Calculations on the cubic ScAl3(100)/tetragonal GeO2(100) interface with r2SCAN+rVV10 with HSE06 band edges (remark: this method failed a lab check: a barrier's change between two metals on one substrate) yield an electron barrier of -0.239 eV and a hole barrier of 3.99 eV.
With r2SCAN+rVV10 with HSE06 band edges, we obtain for the tetragonal Hf5Te4(100)/cubic C(110) interface (remark: this method failed a lab check: a barrier's change between two metals on one substrate) an electron barrier of 4.20 eV and a hole barrier of 1.10 eV.
Calculations on the rhombohedral Ni3Se2(10-11)/tetragonal SnF4(001) interface with r2SCAN+rVV10 with HSE06 band edges (remark: this method failed a lab check: a barrier's change between two metals on one substrate) yield an electron barrier of 0.0186 eV and a hole barrier of 5.52 eV.
Calculations on the face-centered cubic Au(111)/trigonal SrMg2N2(0001) interface with r2SCAN+rVV10 with HSE06 band edges (remark: this method failed a lab check: a barrier's change between two metals on one substrate) yield an electron barrier of 1.90 eV and a hole barrier of 1.05 eV.
Calculations on Fm-3m Au(110) on Pnma Sb2Se3(100) with r2SCAN+rVV10 with HSE06 band edges (remark: this method failed a lab check: a barrier's change between two metals on one substrate) yield an electron barrier of 0.388 eV and a hole barrier of 0.953 eV.
Calculations on 1L MoSSe (Se side down) on a Mg(0001) electrode with r2SCAN+rVV10 with HSE06 band edges (remark: this method failed a lab check: a barrier's change between two contacts, against spectra) yield an electron barrier of 0.560 eV and a hole barrier of 1.39 eV.
With r2SCAN+rVV10 with HSE06 band edges, we obtain for the cubic TiRu(100)/B1 MgO(100) interface, fit 2 (remark: this method failed a lab check: a barrier's change between two metals on one substrate) an electron barrier of 2.92 eV and a hole barrier of 3.78 eV.
With r2SCAN+rVV10 with HSE06 band edges, we obtain for Fm-3m LuS(100) on Pm-3m SrTiO3(100) (remark: this method failed a lab check: a barrier's change between two metals on one substrate) an electron barrier of 0.0345 eV and a hole barrier of 3.30 eV.
With r2SCAN+rVV10 with HSE06 band edges, we obtain for the A15 W(110)/cubic perovskite KTaO3(110) interface (remark: this method failed a lab check: a barrier's change between two metals on one substrate) an electron barrier of -0.213 eV and a hole barrier of 3.64 eV.
Calculations on Fm-3m CoSi2(111) on R-3m BaTiF6(11-20) with r2SCAN+rVV10 with HSE06 band edges (remark: this method failed a lab check: a barrier's change between two metals on one substrate) yield an electron barrier of 0.626 eV and a hole barrier of 6.01 eV.
Calculations on the inverse perovskite Ti3InN(111)/hexagonal AlN(10-10) interface with r2SCAN+rVV10 with HSE06 band edges (remark: this method failed a lab check: a barrier's change between two metals on one substrate) yield an electron barrier of 2.33 eV and a hole barrier of 3.31 eV.
With r2SCAN+rVV10 with HSE06 band edges, we obtain for P-62m Pt2Ge(10-10) on F-43m BeS(100) (remark: this method failed a lab check: a barrier's change between two metals on one substrate) an electron barrier of 2.62 eV and a hole barrier of 1.46 eV.
With r2SCAN+rVV10 with HSE06 band edges, we obtain for the orthorhombic PtGe2(010)/hexagonal AlN(10-10) interface (remark: this method failed a lab check: a barrier's change between two metals on one substrate) an electron barrier of 2.98 eV and a hole barrier of 2.67 eV.
With r2SCAN+rVV10 with HSE06 band edges, we obtain for the tetragonal NbP(103)/cubic ZnS(110) interface, fit 2 (remark: this method failed a lab check: a barrier's change between two metals on one substrate) an electron barrier of 1.60 eV and a hole barrier of 1.80 eV.
With r2SCAN+rVV10 with HSE06 band edges, we obtain for the hexagonal BaAg5(11-21)/cubic SrO(100) interface (remark: this method failed a lab check: a barrier's change between two metals on one substrate) an electron barrier of 1.98 eV and a hole barrier of 2.79 eV.
Calculations on the bct In(101)/cubic VFeSb(110) interface with r2SCAN+rVV10 with HSE06 band edges (remark: this method failed a lab check: a barrier's change between two metals on one substrate) yield an electron barrier of 0.610 eV and a hole barrier of 0.835 eV.